Calculated properties

According to DFT (LDA), NbMoRuC [P6̄m2] has a calculated band gap E_g of 0.00 eV.
At the WC level, Hf₃CN₂ [P6̄2m] (fixed Nb₃CN₂ cell) shows a calculated band gap E_g of 0.00 eV.